First-principles data

CuHf2NZr (space group P4/mmm)
functional: DFT (LDA)
lowest optical phonon frequency at Γ (imaginary shown as negative): 85.29 1/cm

WZr4 (space group I4/m), on the lattice of Ta4W
functional: DFT-PBEsol
lowest optical phonon frequency at Γ (imaginary shown as negative): 126.6 1/cm

sulphuryl chloride (space group Fdd2), at 6 GPa
functional: HSE06+D3
lowest optical phonon frequency at Γ (imaginary shown as negative): -59.56 1/cm

Pb6SnTe7 (space group R-3m)
functional: PET-MAD-S 1.6 (machine-learned potential)
lowest optical phonon frequency at Γ (imaginary shown as negative): 21.99 1/cm